HISS predicts that the Hf vacancy in polar orthorhombic HfO₂ (Pca2₁, No. 29) (net spin 1 μB at charge -3 and 0 μB at charge -4, in a metastable form at charge -4) (remark: one charge is never the lowest (negative U); from an extrapolated curve; such barriers missed their lab check, and real ones can be far lower) has a height of the crossing point above the initial-state minimum in the configuration coordinate diagram, hole capture at q = -4 of 0.13 eV.